intermetallic ZrMoMn (Cmcm, orthorhombic) was studied in r2SCAN, where its volume per atom equals 17.0 Å^3/atom.